Simulation summary

Compound	Symmetry	Case	Method	Remark	Isotropic ²⁷Al hyperfine coupling a [MHz]	Axial ²⁷Al hyperfine coupling b (A∥ = a + 2b) [MHz]
2H-AlN	-	calcium–gallium complex (Ca_Al–Ga_Al), charge +1, spin 1, about C1 symmetry, nucleus: Al with 4 N at 1.85 to 1.90 Å, 1.9 Å from the atom with the most spin	HSE	the isotropic part lacks core polarization	-14.2	0.43
α-Al2O3	R-3c	Na on Al's site, charge -1, spin 1/2, about C1 symmetry, nucleus: Al with 6 O at 1.84 to 2.01 Å, 1.87 Å from the atom with the most spin	HSE	the isotropic part lacks core polarization	-16.8	1.06